Calculations on triclinic C<sub>16</sub>H<sub>10</sub>O<sub>10</sub>Zn<sub>2</sub> (No. 2) with r2SCAN+rVV10 yield an elastic constant C<sub>24</sub> of -3.3 GPa, an elastic constant C<sub>25</sub> of 2.7 GPa, an elastic constant C<sub>26</sub> of -10.8 GPa, an elastic constant C<sub>34</sub> of 3.8 GPa, an elastic constant C<sub>35</sub> of 19.8 GPa and an elastic constant C<sub>36</sub> of 4.0 GPa.
With r2SCAN, we obtain for monoclinic Sc<sub>4</sub>Pt<sub>2</sub>In<sub>5</sub> (No. 10) an elastic constant C<sub>46</sub> of 2.2 GPa.